DFT results

* interstitial H near the Al₂O₃/GaN(0001) interface, depth 3.7 Å in amorphous Al₂O₃ from interface 1 (Ga-polar (0001) GaN/a-Al₂O₃), q = +1: bonded to 1 O, q = -1: bonded to 2 Al: r2SCAN (remark: one site in one model; a metastable level in HSE06; the same calculation in HSE06 missed its lab check) thermodynamic charge-state transition energy (0/-1) from the valence band top of GaN 0.54 eV